DFT results

| Crystal | Space group | Functional | Remark | Result |
|---|---|---|---|---|
| Hf<sub>6</sub>NO | R-3, no. 148 | SevenNet-0 (machine-learned potential) | - | Voigt–Reuss–Hill shear modulus 37.13 GPa; polycrystalline Young's modulus (Hill) 101.4 GPa; elastic modulus C<sub>11</sub> 174.4 GPa; elastic modulus C<sub>12</sub> 98.42 GPa; elastic modulus C<sub>13</sub> 102.9 GPa; elastic modulus C<sub>33</sub> 173.6 GPa |
| Ta<sub>5</sub>Sb | Cmmm, no. 65 | SevenNet-l3i5 (machine-learned potential) | doubtful: it relaxed to a cell whose proportions differ from the given one's by over 8% | Voigt–Reuss–Hill shear modulus 21.37 GPa; polycrystalline Young's modulus (Hill) 61.79 GPa; Voigt-Reuss-Hill Poisson ratio ν<sub>VRH</sub> 0.446; polycrystalline longitudinal sound velocity 3.800 km s⁻¹; S-wave velocity of the polycrystalline material 1.186 km s⁻¹; Debye temperature (elastic) 151.5 K |